Computed values

crystal; system; functional; remark; energy of the initial state relative to the neutral site alone and H2 in the gas [eV]; energy of the transition state relative to the neutral site alone and H2 in the gas [eV]; energy of the final state relative to the neutral site alone and H2 in the gas [eV]
regular Hf–O bond near the interface between amorphous SiO2 and amorphous HfO2 on top of it; 0.9 Å into the amorphous HfO2 from interface 2, total charge 0, reaction: Hf-O + H2 → Hf-H + H-O; HISS; "one path at one site in one model; the bonds that change differ from those named; not checked against measurements"; 0.49; 1.91; 1.33
near-interface Al-O bond (regular, non-defective) in the Al2O3/In0.5Ga0.5As(110) stack; 1.8 Å into the amorphous Al2O3 from interface 1, the upper (110) face of In0.5Ga0.5As against Al2O3, total charge 0, reaction: Al-O + H2 → Al-H + H-O; HISS; "one path at one site in one model; may include a change elsewhere in the stack; not checked against measurements"; 0.32; 1.04; 0.85